Task: estimate the GGA-PBEsol result for the (100) surface of intermetallic AuIn4 [C2/m, #12] (9.1 Å thick film).
Answer: specific surface energy 0.50 J m-2

Task: estimate the GGA-PBEsol result for a sheet of Ga2TeSe.
Answer: average nearest-neighbour interatomic distance 2.504 Å, thickness between the outermost atoms 5.125 Å, unit-cell parameter a 6.753 Å, mean bond length at the Se site for 3-fold coordination 2.482 Å and mean bond length at the Te site for 3-fold coordination 2.653 Å

Task: estimate the r²SCAN result for the (100) surface of Hf3CN2 [C2/m, #12] (4.9 Å thick film).
Answer: work function 3.66 eV

Task: estimate the PET-OMat-S (machine-learned potential) result for WTiO4 [P21/c].
Answer: lowest zone-center optical phonon frequency (negative if imaginary) -75.16 1/cm